With r²SCAN+SOC, we obtain for the silver aluminum gallium selenide Ag2AlGaSe4 (Pc) (remark: doubtful: it includes the strain energy of another functional's geometry) a ΔH_mix relative to AgAlSe2 (Pna21) and AgGaSe2 (Pna21) of 1.444 meV/atom.